A C atom (bonded to 3 H and Al, and to Al of the surface) of intact adsorbed AlMeCl2 on clean α-Al₂O₃(0001) surface (coverage 0.73 per nm²) was studied in PBEsol ΔSCF on r2SCAN+rVV10 geometries (remark: its lab check passed, but had no case like this), where its E_B(C 1s) (adsorbate-free surface E_vac = 0, calibrated to one experimental line) equals 289.64 eV.

Within PBEsol ΔSCF on r2SCAN+rVV10 geometries, a C atom (in C2H6AlCl; bonded to 3 H and Al; one of 2 alike) of reacted AlMe2Cl (turned into C2H6AlClF (with F from the slab, on Si)) on fully F-covered Si(111) (one terminal F per top Si) (coverage 0.87 per nm²) (remark: its lab check passed, but had no case like this; an idealized termination; other products may be lower) is found to have an E_B(C 1s) (adsorbate-free surface E_vac = 0, calibrated to one experimental line) of 289.16 eV.

A C atom (in a molecule with no bond to the surface; bonded to 3 H and Si; one of 3 alike) of intact adsorbed SiMe3(OH) on α-cristobalite SiO2(101) with 4.9 single silanols per nm² (coverage 0.61 per nm²) was studied in r2SCAN ΔSCF on r2SCAN+rVV10 geometries (remark: its lab check passed, but had no case like this), where its E_B(C 1s) (adsorbate-free surface E_vac = 0, calibrated to one experimental line) equals 289.96 eV.